* free pair of neutral aluminum and mercury atoms, lowest electronic state found, relative to the separate atoms: scalar-relativistic LDA (remark: not checked against measurements) interaction energy at a separation of 1.2 Å 52.94 eV, interaction energy at a separation of 1.3 Å 34.54 eV, interaction energy at a separation of 1.4 Å 22.67 eV, interaction energy at a separation of 1.5 Å 14.85 eV, interaction energy at a separation of 1.6 Å 9.622 eV, interaction energy at a separation of 1.8 Å 3.704 eV
* an isolated pair of neutral Si and Br atoms, lowest electronic state found, relative to the separate atoms: scalar-relativistic r2SCAN (remark: not checked against measurements) interaction energy at a separation of 1.8 Å -1.566 eV, interaction energy at a separation of 2 Å -3.475 eV
* an isolated pair of neutral Ti and As atoms, lowest electronic state found, relative to the separate atoms: scalar-relativistic LDA (remark: not checked against measurements) interaction energy at a separation of 0.6 Å 680.4 eV, interaction energy at a separation of 0.7 Å 409.3 eV, interaction energy at a separation of 0.8 Å 258.6 eV, interaction energy at a separation of 0.9 Å 164.6 eV, interaction energy at a separation of 1 Å 104.0 eV, interaction energy at a separation of 1.1 Å 64.93 eV
* free pair of neutral xenon and iridium atoms, lowest electronic state found, relative to the separate atoms: scalar-relativistic CCSD(T) (remark: not checked against measurements; lacks spin-orbit coupling, which matters here) interaction energy at a separation of 1.2 Å 141.5 eV, interaction energy at a separation of 1.3 Å 91.92 eV, interaction energy at a separation of 1.4 Å 59.51 eV, interaction energy at a separation of 1.5 Å 38.55 eV, interaction energy at a separation of 1.6 Å 24.91 eV, interaction energy at a separation of 1.8 Å 10.19 eV